Si surface vacancy on C11b MoSi2(103) with Mo/Si termination, unreconstructed
functional: RPBE + transition-state theory with r²SCAN vibrations
remark: the same calculation in r2SCAN missed its lab check on pure metals' adatoms; this ideal face wouldn't be stable in equilibrium
decimal logarithm of the defect diffusivity in cm²/s for surface migration along [010] at 300 °C: -10.2

diamond cubic Si [Fd-3m], S on Si's site next to Te on Si's site, charge +1, spin 1/2, about Cs symmetry, nucleus: Si with 4 Si at 2.35 to 2.36 Å, 3.85 Å from the atom with the most spin, mean of 2 alike
functional: DD-PBE0 on HSE06 geometries
remark: probably depends on the cell's size; sensitive to the k-mesh; the isotropic part lacks core polarization
²⁹Si Fermi contact term: -17.6 MHz
b(²⁹Si) (A∥ = a + 2b): -0.56 MHz

monoclinic ZrO2 [P21/c], Sr on Zr's site next to Ta on Zr's site, charge -2, spin 1/2, about C1 symmetry, nucleus: Zr with 7 O at 2.06 to 2.27 Å, 3.42 Å from the atom with the most spin
functional: DD-PBE0 on HSE06 geometries
remark: hardly checked against measurements for such a metal; the isotropic part lacks core polarization
⁹¹Zr anisotropic hyperfine coupling constant b (A∥ = a + 2b): 0.53 MHz

SiOₓ (amorphous, x = 1.75, cell formula Si40O70), reaction Si-Si + H2 → Si-H + H-Si of one molecule with one Si-Si bond, at one 2.33 Å bond picked for a low transition state and as typical, with the attacked Si bonded to 3 O and 1 Si, and the leaving Si to 2 O and 2 Si at angles of 103°, 113° and 114° to the bond
functional: r²SCAN on r²SCAN+rVV10 geometries
remark: barely checked against measurements; the glass is a bond-switching model; other bonds change too; probably about 0.2 eV too low, to judge by coupled cluster on molecules
energy of the activated complex relative to the free gas and the bare glass: 2.35 eV
activation energy Ea from the lowest-energy pre-reaction state at the bond: 2.36 eV